SrAuCuSi2 [I-4m2], +1.6% uniaxial strain along [001]; HSE06 hybrid DFT; calculated band gap: 0.0 eV
In2GaAlAs4 [I-4], in the unit cell of In2GaAlP4; DFT-LDA (remark: doubtful: the result may owe much to the strain of another method's geometry); calculated band gap: 0.9 eV